First-principles data

Formula	Symmetry	System	Functional	Calculated smallest direct gap [eV]	measured
Al2Te3	Imm2	-	MS1	1.453	Al2Te3 (hexagonal, P63mc): band gap 2.2 eV
Al2 Ca1 Te4	I422	biaxially strained by +1% in the (110) plane	DFT-PBEsol	1.366	-